First-principles data

Calculations on a Zn atom (bonded to 4 O; 2.43 Å from the defect) at an O vacancy holding two H (charge +2; as one H on metal and a hydroxyl; the missing O was bonded to 4 In; nearest metals In at 2.1 Å, In at 2.3 Å, In at 2.3 Å, In at 2.6 Å and Ga at 3.5 Å) in In-Ga-Zn oxide (amorphous, 3:1:2 metal atomic ratio) with HSE06 on r2SCAN geometries (remark: such values missed their lab check; a learned potential made the glass) yield a ⁶⁷Zn quadrupolar coupling constant C_Q of 16.4 MHz.

Calculations on a Zn atom (bonded to 6 O; 3.62 Å from the defect) at an O vacancy (charge 0; the missing O was bonded to 2 In and 2 Zn; nearest metals Zn at 1.4 Å, Zn at 1.5 Å, In at 2.4 Å, In at 2.6 Å and Zn at 3.6 Å) in amorphous In-Ga-Zn oxide (In:Ga:Zn = 3:1:1) with HSE06 on r2SCAN geometries (remark: such values missed their lab check; a learned potential made the glass; the sign means little, as η is near 1) yield a ⁶⁷Zn quadrupolar coupling constant C_Q of 16.4 MHz.

With LAK on r2SCAN geometries, we obtain for a Zn atom (bonded to 4 O; 3.60 Å from the defect) at an O vacancy (charge 0; the missing O was bonded to 2 Ga and 1 Zn; nearest metals Ga at 1.5 Å, Ga at 1.7 Å, Ga at 3.5 Å, Ga at 3.6 Å and Zn at 3.6 Å) in amorphous ternary oxide containing gallium and zinc in a mole ratio of 1 to 1 (remark: such values missed their lab check; a learned potential made the glass; includes a lasting rearrangement of the glass; the sign means little, as η is near 1) a ⁶⁷Zn quadrupolar coupling constant C_Q of -15.0 MHz.

Calculations on a Zn atom (bonded to 4 O; 3.23 Å from the defect) at an O vacancy with one H 2.9 Å away (charge -1; as H on metal; the missing O was bonded to 4 Zn; the metals nearest to the vacant site are Zn at 1.5 Å, Zn at 1.6 Å, Zn at 1.8 Å, Zn at 2.3 Å and Zn at 3.2 Å) in amorphous In-Zn oxide (In:Zn = 1:2) with HSE06 on r2SCAN geometries (remark: such values missed their lab check; a learned potential made the glass; it may ionize in a larger cell; metals trap two of the electrons, and in HSE06 such forms are almost never as stable as charge +1) yield a ⁶⁷Zn quadrupolar coupling constant C_Q of 35.5 MHz.

Calculations on a Zn atom (bonded to 4 O; 2.89 Å from the defect) at interstitial H (charge +1; as a hydroxyl; nearest metals Zn at 2.3 Å, Zn at 2.4 Å, Zn at 2.8 Å, Zn at 2.9 Å and In at 2.9 Å) in amorphous In-Ga-Zn oxide (In:Ga:Zn = 1:3:6) with DFT-r2SCAN (remark: such values missed their lab check; a learned potential made the glass) yield a ⁶⁷Zn quadrupolar coupling constant C_Q of -20.6 MHz and a η (EFG) of 0.50.

Calculations on a Zn atom (bonded to 4 O; 3.10 Å from the defect) at an O vacancy holding two H (charge +2; as one H on metal and a hydroxyl; the missing O was bonded to 1 Ga and 3 Zn; nearest metals Ga at 1.8 Å, Zn at 1.9 Å, Zn at 2.5 Å, Ga at 3.2 Å and Zn at 3.2 Å) in amorphous ternary oxide containing gallium and zinc in a mole ratio of 1 to 5 with LAK on r2SCAN geometries (remark: such values missed their lab check; a learned potential made the glass) yield a ⁶⁷Zn quadrupolar coupling constant C_Q of 35.6 MHz.

With HSE06 on r2SCAN geometries, we obtain for a Zn atom (bonded to 4 O; 2.31 Å from the defect) at an O vacancy (charge 0; the missing O was bonded to 1 In, 1 Ga and 1 Zn; nearest metals In at 2.3 Å, Zn at 2.3 Å, Ga at 2.6 Å, Ga at 2.6 Å and Zn at 3.2 Å) in In-Ga-Zn oxide (amorphous, 1:4:1 metal atomic ratio) (remark: such values missed their lab check; a learned potential made the glass; it may ionize in a larger cell; includes a lasting rearrangement of the glass; the sign means little, as η is near 1) a ⁶⁷Zn quadrupolar coupling constant C_Q of -16.2 MHz.

With LAK on r2SCAN geometries, we obtain for a Zn atom (bonded to 4 O; 3.66 Å from the defect) at interstitial H (charge -1; as H on metal; nearest metals Zn at 1.6 Å, Zn at 1.7 Å, Zn at 2.9 Å, Zn at 3.2 Å and Zn at 3.2 Å) in amorphous ternary oxide containing indium and zinc in a mole ratio of 1 to 5 (remark: such values missed their lab check; a learned potential made the glass; usually not the lowest form at this charge; includes a lasting rearrangement of the glass) a ⁶⁷Zn quadrupolar coupling constant C_Q of 17.0 MHz.

With DFT-r2SCAN, we obtain for a Zn atom (bonded to 4 O; 3.35 Å from the defect) at interstitial H (charge -1; as a hydroxyl; nearest metals Ga at 2.5 Å, Ga at 2.5 Å, Ga at 2.6 Å, Ga at 3.0 Å and Ga at 3.1 Å) in amorphous ternary oxide containing gallium and zinc in a mole ratio of 2 to 1 (remark: such values missed their lab check; a learned potential made the glass; metals trap two of the electrons; includes a lasting rearrangement of the glass) a ⁶⁷Zn quadrupolar coupling constant C_Q of 16.9 MHz and a η (EFG) of 0.57.

Calculations on a Zn atom (bonded to 4 O; 3.67 Å from the defect) at an O vacancy holding one H (charge -1; as H on metal; the missing O was bonded to 2 In and 2 Zn; nearest metals Zn at 1.8 Å, In at 1.8 Å, Zn at 2.3 Å, In at 2.3 Å and Zn at 3.3 Å) in amorphous ternary oxide containing indium and zinc in a mole ratio of 2 to 1 with HSE06 on r2SCAN geometries (remark: such values missed their lab check; a learned potential made the glass; the structure isn't a minimum in HSE06; it may ionize in a larger cell; metals trap two of the electrons, and in HSE06 such forms are almost never as stable as charge +1) yield a ⁶⁷Zn quadrupolar coupling constant C_Q of -21.1 MHz.

Calculations on a Zn atom (bonded to 4 O; 3.90 Å from the defect) at an O vacancy holding one H (charge -1; as H on metal; the missing O was bonded to 1 In, 1 Ga and 1 Zn; nearest metals Zn at 1.9 Å, Ga at 1.9 Å, In at 2.2 Å, Ga at 3.2 Å and In at 3.7 Å) in amorphous In-Ga-Zn oxide (In:Ga:Zn = 3:2:1) with DFT-r2SCAN (remark: such values missed their lab check; a learned potential made the glass; metals trap two of the electrons, and in HSE06 such forms are almost never as stable as charge +1) yield a ⁶⁷Zn quadrupolar coupling constant C_Q of 19.9 MHz and a η (EFG) of 0.44.

Calculations on a Zn atom (bonded to 3 O and 1 H; to 3 O without the defect; 2.00 Å from the defect) at interstitial H (charge -1; as H on metal; nearest metals Zn at 1.8 Å, In at 2.0 Å, Zn at 2.0 Å, Ga at 3.1 Å and Zn at 3.6 Å) in In-Ga-Zn oxide (amorphous, 1:3:2 metal atomic ratio) with LAK on r2SCAN geometries (remark: such values missed their lab check; a learned potential made the glass; usually not the lowest form at this charge; includes a lasting rearrangement of the glass) yield a ⁶⁷Zn quadrupolar coupling constant C_Q of -43.0 MHz.

Calculations on a Zn atom (bonded to 4 O; 3.31 Å from the defect) at interstitial H (charge +1; as a hydroxyl; nearest metals Zn at 2.4 Å, Ga at 2.4 Å, Zn at 2.6 Å, In at 2.7 Å and Ga at 3.3 Å) in amorphous In-Ga-Zn oxide (In:Ga:Zn = 1:1:4) with HSE06 on r2SCAN geometries (remark: such values missed their lab check; a learned potential made the glass; includes a lasting rearrangement of the glass) yield a ⁶⁷Zn quadrupolar coupling constant C_Q of -13.5 MHz.

With DFT-r2SCAN, we obtain for a Zn atom (bonded to 5 O; 3.91 Å from the defect) at an O vacancy holding one H (charge -1; as H on metal; the missing O was bonded to 2 Ga and 2 Zn; nearest metals Ga at 1.6 Å, Zn at 1.7 Å, Zn at 2.0 Å, Ga at 2.5 Å and Zn at 3.4 Å) in amorphous InGaZnO4 quenched at 3 K/ps (remark: such values missed their lab check; a learned potential made the glass; it may ionize in a larger cell; metals trap two of the electrons, and in HSE06 such forms are almost never as stable as charge +1) a ⁶⁷Zn quadrupolar coupling constant C_Q of 16.0 MHz and a η (EFG) of 0.85.

With DFT-r2SCAN, we obtain for a Zn atom (bonded to 4 O and 1 H; to 4 O without the defect; 1.97 Å from the defect) at an O vacancy holding one H (charge +1; as H on metal; the missing O was bonded to 4 Zn; nearest metals Zn at 1.9 Å, Zn at 2.0 Å, Zn at 2.0 Å, Zn at 3.0 Å and Zn at 3.5 Å) in amorphous ternary oxide containing indium and zinc in a mole ratio of 1 to 3 (remark: such values missed their lab check; a learned potential made the glass) a ⁶⁷Zn quadrupolar coupling constant C_Q of 10.7 MHz and a η (EFG) of 0.82.

Calculations on a Zn atom (neighbours O at 1.89, 1.98, 2.04 and 2.07 Å; nearest metal Ga at 2.70 Å; 3.66 Å from the defect) at an O vacancy (charge +2; the missing O was bonded to 2 In and 1 Ga; nearest metals In at 2.3 Å, In at 2.3 Å, Ga at 3.2 Å, Ga at 3.3 Å and Ga at 3.3 Å) in In-Ga-Zn oxide (amorphous, 1:1:2 metal atomic ratio) with HSE06 on r2SCAN geometries (remark: such values missed their lab check; a learned potential made the glass; includes a lasting rearrangement of the glass) yield a ⁶⁷Zn quadrupolar coupling constant C_Q of -26.1 MHz and a η (EFG) of 0.63.

With HSE06 on r2SCAN geometries, we obtain for a Zn atom (bonded to 4 O; 3.37 Å from the defect) at interstitial H (charge -1; as H on metal; nearest metals Ga at 1.6 Å, In at 2.1 Å, In at 2.9 Å, Zn at 3.4 Å and Ga at 3.7 Å) in amorphous In-Ga-Zn oxide (In:Ga:Zn = 2:1:3) (remark: such values missed their lab check; a learned potential made the glass; usually not the lowest form at this charge; includes a lasting rearrangement of the glass) a ⁶⁷Zn quadrupolar coupling constant C_Q of 27.2 MHz.

Calculations on a Zn atom (bonded to 4 O; 3.38 Å from the defect) at interstitial H (charge -1; as H on metal; nearest metals Zn at 1.7 Å, Ga at 1.8 Å, Ga at 2.7 Å, Zn at 2.8 Å and Zn at 3.0 Å) in amorphous ternary oxide containing gallium and zinc in a mole ratio of 1 to 2 with LAK on r2SCAN geometries (remark: such values missed their lab check; a learned potential made the glass; usually not the lowest form at this charge; includes a lasting rearrangement of the glass) yield a ⁶⁷Zn quadrupolar coupling constant C_Q of 15.1 MHz.

Calculations on a Zn atom (with a share of the trapped electrons; neighbours O at 1.93, 1.98 and 2.05 Å; nearest metal In at 2.63 Å; 2.48 Å from the defect) at interstitial H (charge -1; as a hydroxyl; nearest metals Zn at 2.5 Å, Zn at 2.5 Å, In at 2.6 Å, In at 2.9 Å and In at 3.1 Å) in amorphous ternary oxide containing indium and zinc in a mole ratio of 1 to 1 with HSE06 on r2SCAN geometries (remark: such values missed their lab check; a learned potential made the glass; it may ionize in a larger cell; metals trap two of the electrons, and in HSE06 such forms are almost never as stable as charge +1; includes a lasting rearrangement of the glass) yield a ⁶⁷Zn quadrupolar coupling constant C_Q of -12.0 MHz and a η (EFG) of 0.87.

With HSE06 on r2SCAN geometries, we obtain for a Zn atom (bonded to 6 O; to 5 O without the defect; 3.52 Å from the defect) at interstitial H (charge -1; as a hydroxyl; nearest metals Ga at 2.3 Å, Ga at 2.6 Å, Ga at 2.7 Å, Zn at 3.0 Å and Ga at 3.2 Å) in amorphous Ga-Zn oxide (Ga:Zn = 5:1) (remark: such values missed their lab check; a learned potential made the glass; metals trap two of the electrons; includes a lasting rearrangement of the glass) a ⁶⁷Zn quadrupolar coupling constant C_Q of -33.3 MHz.

With LAK on r2SCAN geometries, we obtain for a Zn atom (bonded to 4 O; 2.33 Å from the defect) at an O vacancy with one H 3.4 Å away (charge -1; as H on metal; the missing O was bonded to 1 In, 1 Ga and 2 Zn; the metals nearest to the vacant site are In at 1.4 Å, In at 2.1 Å, In at 2.1 Å, Zn at 3.0 Å and Ga at 3.4 Å) in amorphous In-Ga-Zn oxide (In:Ga:Zn = 4:2:3) (remark: such values missed their lab check; a learned potential made the glass; metals trap two of the electrons, and in HSE06 such forms are almost never as stable as charge +1) a ⁶⁷Zn quadrupolar coupling constant C_Q of 32.5 MHz.